With r2SCAN, at 300 K with vibrations, we obtain for Rb₃KLi₂Fe₂F₁₂ [Pn3̄m] an equilibrium volume at 300 K (r2SCAN + phonons) of 14.04 Å^3/atom.
Calculations on Tl2MgS4 [Fd-3m] with r2SCAN+rVV10 yield a magnetic moment per atom of 0.0 Bohr magnetons per atom.
Calculations on Mg₅Ga₆O₁₄ [C2/m] with DD-RSH-CAM with spin-orbit coupling yield a calculated VBM–CBM gap of 6.4 eV.
With r2SCAN, we obtain for a half-Heusler TiPtGe(100) slab a surface formation energy of 2.2 J m-2.
Calculations on GaSbSeS₂ [Cmc2₁] with r2SCAN yield an ε∞ (r2SCAN) of 8.11.
Calculations on TiFeIrAl [F4̄3m] with r2SCAN yield a compression modulus of 231 GPa.
Calculations on a Pt₄Zn₃Ga(301) slab [Pmmm] with r2SCAN+rVV10 yield a surface formation energy of 1.6 J m-2.
With r2SCAN+rVV10, we obtain for As₂TeS₂ [C2] a volume of 26 Å^3/atom.
With a photodiode's simulation (drift-diffusion, with HSE06's gap and AMSET on r2SCAN's bands), we obtain for Al₂CTe [Pna2₁] (wavelength: 405, thickness: 400, diameter: 20, bias: 0.8, gap: HSE06, bands: semilocal) a photodiode 3 dB bandwidth of 22.71 GHz, a QE at 405 nm of 23 %, a product of 3 dB bandwidth and QE of 5.12 GHz and a saturation current density J_sat of 5974.1 A/cm².
With r2SCAN, we obtain for MnRuAl₃ [P3m1] a shear modulus μ of 71 GPa and a Young's modulus E of 177 GPa.
With an optimally tuned hybrid (PBE-based), we obtain for chalcopyrite beryllium silicon nitride a calculated difference between the minimum direct gap and the fundamental gap with the optimally tuned hybrid functional of 0.00 eV, an optimally tuned short-range exact-exchange fraction of 29.7 % and a second central moment of the Wannier function used in the tuning procedure of 1.21 Å².
With r2SCAN, we obtain for a B₃O₂F₅(105̄) slab [P2₁] a surface formation energy of 0.1 J m-2.
Calculations on ThRuC2 [Amm2] with r2SCAN+rVV10 yield a volumetric mass density of 10.32 g/cm3, an energy relative to competing phases of 57 meV atom⁻¹, an energy of cohesion of 7.39 eV atom⁻¹ and a DOS at the Fermi level of 0.20 per eV per atom.
With HSE06, we obtain for terbium orthoborate (TbBO₃) [R3̄c] (remark: 4f levels left out) a calculated VBM–CBM gap of 6.8 eV.
Calculations on TiNb3Zn [I4mm] (spin-orbit: if heavy) with r2SCAN yield an ω_log (r2SCAN, with any SOC correction) of 11.8 meV, a r2SCAN London penetration depth λL in the clean limit, including any SOC correction of 58 nm, a r2SCAN superconducting coherence length in the clean limit, including any spin-orbit correction of 20 nm, a relative spread of the superconducting gap over the Fermi surface (r2SCAN, with any SOC correction) of 31 % and a r2SCAN λ⟨ω²⟩ with spin-orbit correction where applied of 315 meV².
Calculations on DyCuS₂ [Pnma] (temperature: 300) with Boltzmann equation in PET-OMat, on a structure that the potential relaxed and DFT didn't yield a mean lattice thermal conductivity κL at 300 K (BTE, machine learning potential) of 1.35 W m⁻¹ K⁻¹, a MLIP-BTE lattice thermal conductivity κL in the best-conducting direction at 300 K of 1.71 W m⁻¹ K⁻¹, a lattice contribution to the thermal conductivity at 300 K, minimized over direction (Boltzmann equation, ML interatomic potential) of 1.09 W m⁻¹ K⁻¹, a MLIP-based Boltzmann-transport lattice thermal conductivity anisotropy (highest/lowest direction) at 300 K of 1.57, an orientation-averaged phonon thermal conductivity at 300 K excluding phonon-isotope scattering (BTE with MLIP force constants) of 1.36 W m⁻¹ K⁻¹ and a mean relative phonon linewidth at 300 K (BTE, machine-learning potential) of 7.00 %.
Calculations on Be₂AlF₇ [P312] with r2SCAN yield a ΔHf of -3.6 eV atom⁻¹.
With PBEsol, we obtain for HfZr₂TiReOs₃ [P4mm] a ΔHf of -0.5 eV atom⁻¹.
Calculations on a hexagonal dinickel silicide(112̄4) slab (no spin) with r2SCAN yield a work function Φ of 4.9 eV. As measured, Ni2Si (Pnma) has a work function of 4.9 eV.
Calculations on Cs3WSbTe3 [Pnma] with r2SCAN+rVV10 yield a shear modulus μ of 5 GPa and a Young's modulus E of 14 GPa.
With r2SCAN, we obtain for Ga4Ge3O12 [C2/m] (temperature: 300) a phonon thermal conductivity κph in the direction where it is highest, from the Boltzmann equation with r2SCAN at 300 K of 25.21 W m⁻¹ K⁻¹, an average lattice thermal conductivity κL at 300 K without isotope scattering (Boltzmann transport equation, r2SCAN) of 16.05 W m⁻¹ K⁻¹, a τ_4ph⁻¹/τ_tot⁻¹ for heat-carrying modes (r2SCAN-BTE, T = 300 K) of 3.4 %, a Λ at κ_cum/κL = 0.5 (r2SCAN phonon BTE, 300 K) of 61.2 nm, a lattice thermal conductivity along the a axis at 300 K from the Boltzmann transport equation with r2SCAN of 11.79 W m⁻¹ K⁻¹ and a κ_lat,b (300 K, BTE, r2SCAN) of 25.21 W m⁻¹ K⁻¹.
Calculations on the (103) surface of Ag2ZnSnTe4 [I-4] with r2SCAN yield a surface formation energy of 0.4 J m-2.
Calculations on NiAlSi [P4/nmm] (spin-orbit: if heavy) with r2SCAN yield a lowest principal value of ρe-ph at 300 K from r2SCAN with any correction for spin-orbit interaction of 8.09 micro-ohm cm, a ρ_max/ρ_min over directions (r2SCAN, SOC-corrected where applicable) of 1.58, a phonon-limited resistivity at 77 K from the Ziman formula (r2SCAN, including any spin-orbit correction) of 0.95 micro-ohm cm, a temperature coefficient of the phonon-limited resistivity at 300 K (r2SCAN, with any spin-orbit correction) of 0.401 % per K, a r2SCAN Drude scattering time τ of electrons at 300 K, including any SOC correction of 11.1 fs and a bare plasma frequency from the r2SCAN functional, after any correction for spin-orbit effects of 6.93 eV.
With DD-RSH-CAM with spin-orbit coupling, we obtain for tantalum dioxybromide (TaO₂Br) [P6/mmm] a calculated bandgap difference (lowest direct − fundamental, DD-RSH-CAM) of 0.00 eV.
Calculations on a Sc₂Hf₃Si₃C(0001) slab [P6₃/mcm] with r2SCAN yield a work function Φ of 3.2 eV.
Calculations on Li₂Zn₃SnN₄ [I4̄2m] with HSE06 yield a volume of 11 Å^3/atom.
With r2SCAN+rVV10, we obtain for BeInAsTe [R3m] a volumetric mass density of 5.31 g/cm3, an energy of cohesion of 3.40 eV atom⁻¹ and a DOS at the Fermi level of 0.008 per eV per atom.
With r2SCAN, we obtain for Bi₈SiF₆ [P422] a volume of 26 Å^3/atom.
Calculations on CoIr₂SeS₃ [R3̄m] (double counting: following, bands: r2scan, kelvin: 600, wavelength: 633) with r2SCAN+DMFT at 600 K with no U on the anions, paramagnetic, at long wavelengths yield a static electronic refractive index (DFT+DMFT) of 3.63.
Calculations on vanadium monosulfide (VS) [P6₃/mmc] (temperature: 300) with r2SCAN+rVV10 (remark: without scattering by spins) yield a phonon thermal conductivity κph in the direction where it is highest, from the Boltzmann equation with r2SCAN at 300 K of 29.95 W m⁻¹ K⁻¹, an average lattice thermal conductivity κL at 300 K without isotope scattering (Boltzmann transport equation, r2SCAN) of 25.51 W m⁻¹ K⁻¹, a lattice thermal conductivity along the a axis at 300 K from the Boltzmann transport equation with r2SCAN of 23.13 W m⁻¹ K⁻¹, a κ_lat,b (300 K, BTE, r2SCAN) of 23.13 W m⁻¹ K⁻¹ and a lattice thermal conductivity κL in the c direction at 300 K from the phonon BTE with the r2SCAN functional of 29.95 W m⁻¹ K⁻¹.
With HSE06, we obtain for Cd₂TeS [R3m] (carriers: both) an effective mass m* of electrons along the axis of smallest mass from the HSE06 hybrid functional of 0.14 m0, a maximum eigenvalue of the electron effective mass tensor at the HSE06 level of 0.14 m0, an assured conduction-band density of states effective mass at the HSE06 level of 0.13 m0, a Nv*K* (electrons, HSE06) of 0.9, an assured electron complexity factor (HSE06) of 0.9 and a min[E_CB2(k) − E_CB1(k)] for k near the CBM (HSE06) of 2.23 eV.
Calculations on Na3In2Hf4N8F [P-3m1] (temperature: 300) with HSE06 yield a κL along the highest-κL direction (BTE, HSE06, 300 K) of 13.47 W m⁻¹ K⁻¹, an isotopically pure mean κL at 300 K (HSE06, BTE) of 9.72 W m⁻¹ K⁻¹, a τ_4ph⁻¹/τ_tot⁻¹ for heat-carrying phonons at T = 300 K (HSE06, Boltzmann equation) of 9.2 %, a MFP below which phonons contribute 50% of κ_lat at 300 K (HSE06, BTE) of 17.8 nm, a κ_lat (a axis, 300 K, HSE06 BTE) of 13.47 W m⁻¹ K⁻¹ and a lattice contribution to the thermal conductivity along b at 300 K (Boltzmann transport, HSE06 hybrid functional) of 13.47 W m⁻¹ K⁻¹.